InGaZnO4 in a low-density amorphous state at 5.24 g/cm³, O atom (bonded to 2 In, 1 Ga and 1 Zn; 2.87 Å from the defect) at interstitial H (charge -1; as H on metal; nearest metals Zn at 1.8 Å, In at 1.9 Å, Zn at 2.7 Å, Ga at 2.7 Å and In at 2.8 Å) by r²SCAN (remark: not checked against measurements; a learned potential made the glass; usually not the lowest form at this charge; includes a lasting rearrangement of the glass; without the cell's charged background, about 0.2 eV higher per unit of positive charge; with the core hole its sign may differ) => initial-state O 1s core-level shift (CLS) from the mean O binding energy in the defect-free film -0.39 eV, O 1s binding energy shift in the initial-state approximation, relative to the same atom without the defect 0.11 eV